Computed values

compound & symmetry & case & functional & remark & energy of NH3's fragments side by side by a learned potential, which relaxed the structures [eV] \\
\hline
La2BiN & P4/nmm & (100) surface & PET-MAD, on structures that it relaxed and DFT didn't & on (100), N next to La, H to N & -1.88 \\
LaCo2AsN & Cmcm & (112) surface & PET-MAD, on structures that it relaxed and DFT didn't & on (112), nearest to Co & -0.84 \\